DFT results

## InGaZnO4 (IGZO) (P2/m), Zn_Ga–Ga_Zn, Ga and Zn ordered in rows, charge +1, spin 1/2, about C1 symmetry, nucleus: Zn with 4 O at 1.93 to 2.05 Å, part of the defect, 2.49 Å from the atom with the most spin
r2SCAN on HSE06 geometries results
remark: the isotropic part lacks core polarization
⁶⁷Zn isotropic hyperfine interaction A_iso: -23.9 MHz
axial hyperfine parameter b(⁶⁷Zn) (where A∥ = a + 2b): 3.99 MHz

## hydroxylated α-cristobalite SiO2(101) (single silanols, 4.9 OH/nm²), band of the Si-O stretch of O bonded to two Si (mixed with the O-Si stretch of SiH3 bonded to O; one mode per cell) at the reacting site after the step O-H* + SiH3(NiPr2) → O-SiH3* + HNiPr2, 1.6 nm² cell
DFT (PBEsol) results
remark: not checked against measurements; the product may have lower forms; rough, from few k-points
IR intensity per cell summed over both in-plane directions: 99 km/mol

## monoclinic hafnia, point defect B_i, net spin 0 μB at charge +1 and 1 μB at charge 0
DD-r2SCAN results
remark: one charge is never the lowest (negative U)
generalized coordinate change ΔQ, charge states +1/0: 2.65 amu^½ Å
max. atomic displacement, +1/0: 0.23 Å

## Si(111), with one F on each top Si atom, etch step (*Si)SiF3 + F2(g) → *SiF + SiF4(g) (F2 breaking the last Si-Si back bond; once the site has reacted with 2 F2), 1.15 nm² cell
HSE06-D3(BJ)//r2SCAN+rVV10 results
remark: not checked against measurements; an adsorbed atom starts beneath the surface; other bonds change too
reaction energy from the separated reactants to the adsorbed products, before desorption: -7.13 eV

## the gas-phase reaction W(nPr)F5 → WF5 + nPr
r2SCAN-D4//PBE0-D3(BJ) results
reaction enthalpy for bond cleavage at 298 K: 204.3 kJ mol⁻¹

## rutile TiO2 codoped with 1 Mg_Ti and 2 F_O per 16 f.u., lowest arrangement found, stress-free, space group C2/m, the ideal rutile cell's axes a ≤ b, single domain at 0 K and fixed strain
r2SCAN+rVV10 with PBEsol's Born charges and ε∞ results
remark: this method missed its lab check; functionals disagree over twofold along one direction; functionals disagree on whether it's polar; the soft mode is very sensitive to the pseudopotentials; undoped rutile TiO2 comes out much too soft
static relative permittivity εr (lowest principal value): 183
middle principal value of the diagonalised static permittivity tensor: 244
static relative permittivity εr (maximum principal value): 530

## 2H-molybdenum ditelluride, point defect Y_Mo, with the pure elements as reservoirs
rev-vdW-DF2 with HSE06 band edges results
remark: not checked against measurements
defect formation enthalpy with the Fermi energy at midgap: -0.74 eV
thermodynamically stable charge state at EF = E_VBM + Eg/2: -1 e

## TMCS adsorbed on a bare AlN(10-10) surface, coverage 1.08 per nm², reacted: split into SiC3H9 (on Al and N) and Cl (on Al), 1 Si-Cl bond opened
rev-vdW-DF2//r2SCAN+rVV10 results
remark: not checked against measurements; other products may be lower
reactive chemisorption energy, gas-phase reference (negative = exothermic): -2.62 eV

## SiF* + * → F* + Si* on Mo(110), with * a surface site
optB88-vdW//rev-vdW-DF2 results
remark: the same calculation in rev-vdW-DF2 missed its lab check
intrinsic activation energy of the surface step, from the adsorbed reactant: 1.02 eV

## 4H-silicon carbide, point defect Mn_Si, 4H polytype, quasi-cubic (k) Si site, charge -2, 5 unpaired electrons, no free-carrier scattering, 1e20 defects/cm³, averaged over directions
PBEsol (partly with r2SCAN force constants) + T-matrix and Boltzmann transport results
remark: the same calculation in r2SCAN missed its lab check on dopants that give free carriers; the defect's scattering is probably a little low; leaves out scattering by the defect's spin or reorientation
phonon thermal conductivity degradation (T = 300 K): 53 %
additional thermal resistivity at room temperature: 2.7 m K/kW

## amorphous In2O3, O atom (bonded to 3 In at 2.07 to 2.19 Å), defect-free, quenched sample 4
LAK on r2SCAN geometries results
remark: such values missed their lab check; a learned potential made the glass
¹⁷O quadrupolar coupling constant C_Q: 5.61 MHz

## SiHN(CH3)2* dissociation to SiN(CH3)2* + H* on Ni-terminated δ-Ni2Si(100) (cell axes ordered b < a < c)
harmonic transition-state theory on optB88-vdW//rev-vdW-DF2 results
remark: the same calculation in rev-vdW-DF2 missed its lab check on barriers
log10 of the forward rate constant in s⁻¹ at 200 °C: 10.6
log10 of the forward rate constant in s⁻¹ at 300 °C: 11.1
log10 of the forward rate constant in s⁻¹ at 400 °C: 11.5
log10 kb (s⁻¹ per site, unit coverages) at 300 °C: 12.7

## adsorbed Si2Cl6 on bare W(110), coverage 0.88 per nm², intact
rev-vdW-DF2 results
remark: the same calculation in r2SCAN+rVV10 missed its lab check; at best metastable, as a reacted form is lower in r2SCAN+rVV10
binding energy to the surface (negative if bound): -0.71 eV

## gaseous CdS, name: cadmium monosulfide
r2SCAN-D4//ωB97X-D3(BJ) results
remark: not checked against measurements
vertical IE: 8.25 eV
IE_ad: 8.19 eV
vertical electron affinity (VEA): 2.42 eV
adiabatic electron affinity (AEA): 2.47 eV
first VDE of the corresponding monoanion: 2.51 eV

## 5-layer stack of WS2 in AbA BcB CbC BcB CbC stacking, sites lettered from the bottom, anions in capitals
rev-vdW-DF2 results
remark: not checked against measurements
lattice const. (fixed to the 1L value): 3.170 Å
Eb per interface: 22.79 meV/Å^2
electrostatic potential jump from the vacuum below to the vacuum above: -61.1 mV
vertical 2D polarization (up is positive): -0.541 pC/m

## the gas-phase dissociative electron attachment e⁻ + AlH2(iPr) → AlH2⁻ + iPr
r2SCAN-D4//ωB97X-D3(BJ) results
remark: not checked against measurements
0 K thermochemical threshold energy: 1.75 eV

## Ru(0001), with a quarter layer of O in hcp hollows (2×2), surface Ru atom (bonded to H and 9 Ru, and to Si of the adsorbate; 1.2 Å below the adsorbate-free surface's top heavy atom) beside intact adsorbed SiH3(NiPr2), coverage 0.99 per nm²
r2SCAN ΔSCF on r2SCAN+rVV10 geometries results
remark: its lab check passed, but had no case like this; at best metastable, as a reacted form is lower
ruthenium 3d5/2 electron binding energy below the Fermi level after calibration against a single experimental peak: 279.59 eV
XPS chemical shift of Ru 3d5/2 from the substrate component: -0.40 eV
initial-state contribution to the substrate-referenced ruthenium 3d5/2 binding-energy shift: -0.43 eV
ΔBE_final(Ru 3d5/2) vs. substrate peak: 0.03 eV

## cubic diamond (carbon), point defect P_i
DD-RSH-CAM results
remark: the guest may have taken a host atom's site; this charge state isn't settled
shortest P–C bond length, q = +2: 1.69 Å

## amorphous Al2O3 with 7.2 OH/nm², tetrakis(dimethylamido)molybdenum adsorbed on a full inhibitor layer of acetylacetone (enol) (bound by Hacac + OH* → C5H7O2* + H2O; 3.6 per nm²), less one molecule per cell,, 1.11 nm² cell, gas at 10 Pa
transition-state theory on HSE06-D3(BJ)//r2SCAN+rVV10 results
remark: not checked against measurements; one patch of a glass that a learned potential made; the slab has a lower form; with estimated vibrations
log10 of the equilibrium site occupancy (fraction of sites) by the intact molecule at 250 °C, neglecting reactions: -8.0

## H2Se adsorbed on Ir(111), with a quarter layer of O in fcc hollows (2×2), coverage 0.98 per nm², intact
vdW-DF2 results
remark: not checked against measurements
binding energy to the surface (negative if bound): -0.91 eV

## bare Cu(100) surface, ordered monolayer of the carboxylic acid C19H38O2 (R-COOH → RCOO* + ½ H2, R = octadecyl)
optB88-vdW on rev-vdW-DF2 geometries results
remark: not checked against measurements; a small difference, which magnifies errors
incremental reaction energy per added molecule (3.94 → 4.51 nm⁻², negative if exothermic): -3.0 eV
incremental reaction energy per added molecule (4.51 → 5.26 nm⁻², negative if exothermic): -3.5 eV

## gaseous CoH(chd)⁻, quartet, anion of: (1,3-cyclohexadiene)hydridocobalt
ωB97M-V//ωB97X-D3(BJ) results
remark: the doublet is spin-contaminated, so the true gap may differ much; a ground state's spin is unsure
electronic energy of the doublet relative to the quartet: 0.11 eV

## gaseous Co(O)H2, name: dihydridooxocobalt
B2GP-PLYP-D3(BJ)//ωB97X-D3(BJ) results
remark: not checked against measurements; spin-contaminated; a species has a lower, rearranged form; the neutral has a lower form
vertical IE: 9.51 eV

## gas-phase dissociative ionization e⁻ + InMeBr → InMe + Br⁺ + 2 e⁻
B2GP-PLYP-D3(BJ)//ωB97X-D3(BJ) results
remark: not checked against measurements
0 K thermochemical threshold energy: 13.92 eV